{"compound": "Sb2Se2BrCl", "space_group": "Pm", "method": "rev-vdW-DF2", "mixing energy relative to SbSeCl and SbSeBr in the P3m1 structure [meV/atom]": 1.423}